DFT results

[WC] Ti2Mo3 (C2/m): density of states within about 0.2 eV of the Fermi level = 1.074 states/eV per atom
[hybrid DFT (HSE06)] Sr2Ga3(001) slab (Cmcm), film thickness 6.5 Å: density of states within about 0.2 eV of the Fermi level = 0.468 states/eV per atom
[vdW-DF-cx] Ir2PdNi(11-20) slab (R-3m), film thickness 5.4 Å: density of states within about 0.2 eV of the Fermi level = 1.814 states/eV per atom
[MGGAC] Fe5Al6(001) slab (Immm), film thickness 17.7 Å: density of states within about 0.2 eV of the Fermi level = 0.552 states/eV per atom, spin polarisation near the Fermi level = -37.67 %, largest spin moment on one atom = 2.587 μB
[DFT (r2SCAN)] HfPt2Si2(100) slab (I4/mmm), film thickness 5.9 Å: density of states within about 0.2 eV of the Fermi level = 0.592 states/eV per atom
[DFT-LDA] Zr3FeN(110) slab (Cmcm), film thickness 12.5 Å: density of states within about 0.2 eV of the Fermi level = 0.765 states/eV per atom
[r²SCAN+SOC] Sc2RhPd(110) slab (P4/mmm), film thickness 6.8 Å (remark: doubtful): density of states within about 0.2 eV of the Fermi level = 0.541 states/eV per atom
[DFT-LDA] Pt4S5Te3 (Pm), nanosheet, 2-layer: density of states within about 0.2 eV of the Fermi level = 0.184 states/eV per atom
[hybrid DFT (HSE06)] Ti4Mo3 (Cm), (010) surface, 6.3 Å film: density of states within about 0.2 eV of the Fermi level = 0.875 states/eV per atom
[DFT (PBEsol)] Ca2AlSi, (010) slab, ~11 Å thick, indexed on the ordered crystal's axes, outermost Ca replaced by Zr: density of states within about 0.2 eV of the Fermi level = 1.065 states/eV per atom
[HSE12s] Ta4Ga2N (Pbam), (100) surface, 7.2 Å film: density of states within about 0.2 eV of the Fermi level = 0.533 states/eV per atom
[hybrid DFT (HSE06)] Ti4SnC2Se (P-6m2), (11-20) surface, 6.4 Å film: density of states within about 0.2 eV of the Fermi level = 0.360 states/eV per atom